Simulation summary

LaYCu2O4 (space group P-3m1) was studied in DFT (LDA) (remark: doubtful), where its hole effective mass (harmonic mean over directions) equals 2.303 m_e. Within DFT-r2SCAN, Hf$_{2}$CN$_{4}$ (space group P-3m1, no. 164) (+3% biaxial strain in (0001), no Poisson relaxation) is found to have a m$_{e}$* of 0.87 m_e.